r²SCAN predicts that CuGa3P2Se2 (P-4m2) has a cell volume per atom of 21.0 Å³/atom.

r²SCAN predicts that BSe4Y5 (I4/m) has a cell volume per atom of 23.3 Å³/atom.